| compound | system | theory | remark | reaction energy to form it from the gases CH₄, H₂O and H₂ [eV] | adsorption energy penalty vs. the clean surface (positive = weaker binding) [eV] |
|---|---|---|---|---|---|
| CH3O adsorbed on Rh(111) precovered with 11.9 O per nm² | 1.01 nm² cell | r2SCAN+rVV10//rev-vdW-DF2 | the same calculation in rev-vdW-DF2 missed its lab check on clean surfaces; the slab's lower magnetic state isn't used | 1.62 | 0.82 |